First-principles data

At the r²SCAN-D4/SMD//B3LYP-D4 level, aqueous Si–Si bond cleavage in SiH2(OH)-SiH3 (a cluster model of silicon) by H2O with the assistance of H3PO4 (1 M etchant, +3 explicit H2O, direct reaction, no adduct formed) (remark: this method missed its lab check; the change with temperature is unreliable) shows a log10(k_Eyring/s⁻¹) per bond at 80 °C with 1 mol/L etchant of -5.1 and a log10(k_Eyring/s⁻¹) per bond at 160 °C with 1 mol/L etchant of -3.6.
At the r²SCAN-D4/SMD//B3LYP-D4 level, aqueous-phase scission of the tungsten–oxygen bond in WO2(OH)-OWO2OH (a molecular model for WO3) by the HF2⁻ ion (2 additional explicit water molecules, 1 M etchant, pathway in which the metal first binds the incoming group) (remark: this method missed its lab check; the change with temperature is unreliable; rough, as its top isn't a saddle; the metal has fewer neighbors than in many solids, so may react far more easily than its film; the metal may hold too few waters; ωB97M-V's barriers on metals are below measured ones; forms with a further bridge, which can be much lower, were left out) shows a log10(k_Eyring/s⁻¹) per bond at 80 °C with 1 mol/L etchant of 7.1.
According to LC-ωPBE-D3(BJ)/SMD//B3LYP-D4, the aqueous cleavage of the Si-O bond of SiH2(SiH3)-OH (a cluster model of silicon) by OH⁻ (1 M etchant, 3 more waters treated explicitly, associative channel) (remark: this method missed its lab check; the change with temperature is unreliable) has a log10(k_Eyring/s⁻¹) per bond at 80 °C with 1 mol/L etchant of 4.2.
According to r²SCAN-D4/SMD//B3LYP-D4, the aqueous oxidation of the Si-H bond of Si-H at a corner of a ten-atom cage cut from silicon and capped with H, as on a (111) face (a cluster model of silicon) by H2O2 with NH3 (3 further explicit waters, etchant at 1 mol/L, its parts already together, multistep oxidation) (remark: this method missed its lab check; the change with temperature is unreliable) has a base-10 logarithm of the per-bond Eyring rate in s⁻¹ at 80 °C and a pre-associated etchant concentration of 1 mol L⁻¹ of 1.5.
According to DLPNO-CCSD(T)/CBS//B3LYP-D4 plus ωB97M-V/SMD solvation, the aqueous oxidation of the Si-Si bond of SiH2(OH)-SiF3 (a cluster model of silicon) by HO2⁻ (3 further explicit waters, etchant at 1 mol/L, multistep oxidation) (remark: this method missed its lab check; the change with temperature is unreliable; counts from a minimum that may not be reached) has a log10(k_Eyring/s⁻¹) per bond at 80 °C with 1 mol/L etchant of 2.7.
According to LC-ωPBE-D3(BJ)/SMD//B3LYP-D4, the aqueous cleavage of the Ge-O bond of Ge(GeH3)2(OH)-OGeH3 (a cluster model of germanium's native oxide) by F⁻ (1 M etchant, 3 more waters treated explicitly, associative channel) (remark: this method missed its lab check; the change with temperature is unreliable) has a log10(k_Eyring/s⁻¹) per bond at 80 °C with 1 mol/L etchant of -1.3.
At the ωB97M-V/C-PCM//B3LYP-D4 level, the NH3-aided aqueous reaction of water with the SiGe model cluster GeH(OH)2-SiH3 that breaks the Ge–Si bond (1 M etchant, 3 more waters treated explicitly, associative channel) (remark: this method missed its lab check; the change with temperature is unreliable; ωB97M-V's barriers for Ge and SiGe are far above those from measured etch rates) shows a log10(k_Eyring/s⁻¹) per bond at 80 °C with 1 mol/L etchant of -6.5.
At the ωB97M-V/C-PCM//B3LYP-D4 level, Si–Si bond breaking by F⁻ attack on SiF3-SiH2SiH3 in water (cluster model for Si) (1 M etchant, 3 more waters treated explicitly, associative channel) (remark: this method missed its lab check; the change with temperature is unreliable) shows a log10(k_Eyring/s⁻¹) per bond at 80 °C with 1 mol/L etchant of 3.2.
According to ωB97M-V/C-PCM//B3LYP-D4, the aqueous cleavage of the Ge-H bond of GeH3-H by water (helped by H3PO4) (3 further explicit waters, etchant at 1 mol/L, direct path with no adduct) (remark: this method missed its lab check; the change with temperature is unreliable; ωB97M-V's barriers for Ge and SiGe are far above those from measured etch rates) has a log10(k_Eyring/s⁻¹) per bond at 80 °C with 1 mol/L etchant of -15.8 and a log10(k_Eyring/s⁻¹) per bond at 160 °C with 1 mol/L etchant of -11.8.
According to r²SCAN-D4/SMD//B3LYP-D4, the aqueous cleavage of the Si-O bond of Si(CH3)3-OH (a cluster model of a low-k organosilicate) by OH⁻ (1 M etchant, 3 more waters treated explicitly, associative channel) (remark: this method missed its lab check; the change with temperature is unreliable) has a log10(k_Eyring/s⁻¹) per bond at 80 °C with 1 mol/L etchant of 0.0.
At the r²SCAN-D4/SMD//B3LYP-D4 level, the aqueous oxidation of the Si-H bond of Si(OSiH3)(SiH3)2-H (a cluster model of silicon's native oxide) by H2O2 with HF (3 further explicit waters, etchant at 1 mol/L, its parts already together, multistep oxidation) (remark: this method missed its lab check; the change with temperature is unreliable) shows a base-10 logarithm of the per-bond Eyring rate in s⁻¹ at 80 °C and a pre-associated etchant concentration of 1 mol L⁻¹ of 1.1.
At the r²SCAN-D4/SMD//B3LYP-D4 level, water attack on the SiN_x model cluster SiF3-N(SiH3)2 in the aqueous phase with rupture of the Si–N bond (6 additional explicit water molecules, pure water, associative mechanism) (remark: this method missed its lab check; the change with temperature is unreliable; the vibrations don't confirm a saddle; ωB97M-V's Si-N barriers are far below those from measured etch rates) shows a log10 of the per-bond transition state theory rate in s⁻¹ at 80 °C in pure H2O of 6.3 and a log10 of the per-bond transition state theory rate in s⁻¹ at 160 °C in pure H2O of 5.9.
According to r²SCAN-D4/SMD//B3LYP-D4, the reaction SiF3-SiH2SiH3 + OH⁻ (Si-Si cleavage, aqueous, Si cluster model) (1 M etchant, 3 more waters treated explicitly, associative channel) (remark: this method missed its lab check; the change with temperature is unreliable) has a log10(k_Eyring/s⁻¹) per bond at 80 °C with 1 mol/L etchant of 4.0.
According to LC-ωPBE-D3(BJ)/SMD//B3LYP-D4, Si-H bond oxidation by aqueous peracetic acid (Si cluster model Si(SiH3)3-H) (etchant conc. 1 M, single-step oxidation, 3 added explicit H₂O) (remark: this method missed its lab check) has a log10(k_Eyring/s⁻¹) per bond at 25 °C with 1 mol/L etchant of -15.8.
According to r²SCAN-D4/SMD//B3LYP-D4, HCl-induced splitting of TiF3-OTi(OH)3 (TiO2 model cluster) at its Ti–O bond under aqueous conditions (pathway with the new ligand coordinating to the metal first, 3 additional explicit waters, preformed etchant complex at 1 mol/L) (remark: this method missed its lab check; the metal has fewer neighbors than in many solids, so may react far more easily than its film; the metal may hold too few waters; ωB97M-V's barriers on metals are below measured ones; forms with a further bridge, which can be much lower, were left out) has a base-10 logarithm of the per-bond Eyring rate in s⁻¹ at 25 °C and a pre-associated etchant concentration of 1 mol L⁻¹ of 2.7.
At the PBE0-D3(BJ)/SMD//B3LYP-D4 level, the aqueous cleavage of the Si-O bond of Si(OSiH3)2(CH3)-OSiH3 (a cluster model of a low-k organosilicate) by water (helped by F⁻) (1 M etchant, 3 more waters treated explicitly, associative channel) (remark: this method missed its lab check; the change with temperature is unreliable) shows a log10(k_Eyring/s⁻¹) per bond at 80 °C with 1 mol/L etchant of -2.5.